We ran PBEsol on Pt6Zn2N (space group Fm-3m) (on the lattice of Ni6Zn2N) and found that its density of states within about 0.2 eV of the Fermi level is 0.472 states/eV per atom.

When EuMn2As2 (space group P-3m1) is calculated with r2SCAN (remark: not the ground state), the density of states within about 0.2 eV of the Fermi level is 0.844 states/eV per atom, the spin polarisation near the Fermi level is 34.16 % and the largest spin moment on one atom is 6.907 μB.